Computed values

Q: What does transition-state theory on RPBE with r2SCAN+rVV10's prefactor give for a single gold adatom at an A-type step, with its square microfacet, on Cu(111) (remark: the same calculation in r2SCAN+rVV10 missed its lab check on barriers)?
A: The rate per path of hopping along the step's foot (25 °C) is 1.4e+08 s⁻¹, the rate per path of hopping along the step's foot (100 °C) is 9.5e+08 s⁻¹, the rate per path of hopping along the step's foot (250 °C) is 8.7e+09 s⁻¹ and the rate per path of hopping along the step's foot (400 °C) is 3e+10 s⁻¹.